## polar o-phase of ZrO₂ (Pca2₁), (111)-oriented layer strained biaxially by +3%, whole-crystal polarization flip in which oxygen goes through the planes of metal atoms, by way of Pbcm
r2SCAN+rVV10 results
volume per cation site (at the transition state): 34.48 Å³
calculated band gap (at the transition state): 4.40 eV

## polar Pca2₁ phase of ZrO₂ with 12.5 cat.% Sc and 12.5 cat.% Nb, σ = 0, Zr₂₄Sc₄Nb₄O₆₄ SQS (one configuration), homogeneous P reversal through Pbcm, O anions traversing the metal planes
r2SCAN+rVV10 results
volume per cation site (at the transition state): 32.62 Å³
calculated band gap (at the transition state): 3.50 eV